DFT results

At the r2SCAN level, the point defect V_Cu⁰ (site 3 of 4) in trigonal Cu₈In₃Sn (space group P3m1) (supercell size: 36 atoms, reference: pure elements) shows a formation energy E_f of 0.7 eV.
According to PET-OMat-S (machine-learned potential), orthorhombic Ti₂CoNiSi₂ (space group Pmc2₁) has an atomic volume of 13 Å3/atom.
According to HSEsol, the (010) surface of monoclinic Pb₅SSe₂Te₂ (space group C2/m) (t_film = 8.8 Å) has a VBM depth below vacuum of 5.0 eV.
According to r2SCAN+SOC, monoclinic Sc₄Rh₈Zn₂InGe (space group C2/m) (remark: doubtful: it includes the strain energy of another functional's geometry) has an alloy formation enthalpy from the R3̄m parent compounds Sc₂Rh₄ZnIn and Sc₂Rh₄ZnGe of -2.888 meV atom⁻¹.
At the optPBE-vdW level, the (100) surface of tetragonal Ni₇GaP₂ (space group I4/mmm) (t_film = 7.2 Å) shows a density of states within about 0.2 eV of the Fermi energy of 0.643 states/eV per atom.
According to PET-OMat-S (machine-learned potential), the (001) surface of orthorhombic Ta₂NbW₃Mo₆ (space group Immm) (t_film = 13.4 Å) has a surface formation energy of 2.9 J/m2.
According to PBEsol, the point defect B_N in rhombohedral Ti₃InN (space group R3̄m) (site fraction 1/7) has a substitution energy E_sub of 2.5 eV.
At the HSEsol level, the point defect Ga_Zn in tetragonal Ti₂RuZn (space group P4/mmm) (site fraction 1/8) shows a density of states within about 0.4 eV of the Fermi energy of 0.299 states/eV per atom.
At the AM05 level, triclinic Y₄Ru₆SiGe₉ (space group P1) (far configuration) (remark: doubtful: it includes the strain energy of another functional's geometry) shows a pair interaction energy E_int (negative values indicate attraction) of 0.140 eV.
According to r2SCAN, the point defect Sn_Al in cubic Nb₆PtAl (space group Pm3̄) (site fraction 1/4) has an a-axis length of 5.191 Å, an average distance from the impurity site to the 12 nearest atoms of 2.983 Å and a ΔV_atom/V_atom of 0.889 %.
According to PBEsol, the (101̄1) surface of trigonal Ta₂C (space group P3̄1m) (t_film = 10.1 Å) has a surface formation energy of 3.3 J/m2.
According to HSE06, the (112̄0) surface of rhombohedral Mn₃Fe₂Co₂ (space group R3̄m) (t_film = 4.8 Å) (remark: doubtful) has a computed bandgap of 0.0 eV.
At the LDA level, the (100) surface of tetragonal Cu₅Al₂Si (space group I4/mmm) (t_film = 5.6 Å) shows a work function Φ of 4.7 eV.
According to LDA, the point defect Cd_Sn in cubic Cu₅Sn (space group F4̄3m) (site fraction 1/4) has a density of states within about 0.4 eV of the Fermi energy of 0.374 states/eV per atom.
At the LDA level, MgZnGa2Al2O8 (space group Imm2) shows an alloy formation enthalpy from the Imma parent compounds MgGaAlO₄ and ZnGaAlO₄ of -3.623 meV atom⁻¹.
At the PET-OMat-S (machine-learned potential) level, tetragonal Sc₃RhNi₂ (space group P4/mmm) (remark: without LO-TO splitting) shows an ω_max(Γ) of 283 1/cm.
At the v2-sregTM level, tetragonal Ga₂SbBi (space group I4̄2d) shows a computed bandgap of 0.0 eV.
According to LAK, the (001) surface of tetragonal MgBi₂O₆ (space group P4₂/mnm) (t_film = 9.8 Å) (remark: doubtful: it includes the strain energy of another functional's geometry) has a surface formation energy of 1.7 J/m2.
According to DD-RSH-CAM, Ge substituting for P (next to 4 Ga) in Ga5AlP4Sb2 (space group Pmm2) (1 in 8) has a computed maximum bandgap in the neighbourhood of the Fermi energy of 0.307 eV and a computed energy separation between the highest filled and lowest empty states of 0.000 eV.
According to HSE06, the (101̄0) surface of hexagonal GaAl₂C (space group P6₃/mmc) (t_film = 7.9 Å) (remark: doubtful: it includes the strain energy of another functional's geometry) has a surface formation energy of 1.5 J/m2.
At the HSE06 level, the (100) surface of monoclinic MgBi₂ (space group C2/m) (t_film = 10.2 Å) shows a density of states within about 0.2 eV of the Fermi energy of 0.439 states/eV per atom.
At the LDA level, the (100) surface of tetragonal ScRhCu₂ (space group I4/mmm) (t_film = 3.7 Å) shows a surface formation energy of 2.2 J/m2.
At the PBEsol level, the (010) surface of Sc2MnFeCGe2 (space group Cm) (5.5 Å film) shows an average distance from each atom to its closest neighbor of 2.077 Å, a distance between the top and bottom atomic planes of the slab of 3.965 Å and a closest atom–atom distance of 1.741 Å.
According to r2SCAN, the point defect V_Ti⁰ in tetragonal Ti₄TaGe₃ (space group I4/mcm) (supercell size: 32 atoms, reference: pure elements) has a formation energy E_f of 2.6 eV.